1. tetragonal CrPt6Ni (P4/mmm), neutral Vac_Pt center (next to 4 Ni and 8 Pt), 32-atom cell, from the pure elements: PBEsol (remark: doubtful) defect formation energy 1.78 eV
2. trigonal V2SnO6 (P-31m): HSE06 highest spin moment of any atom 0.967 μB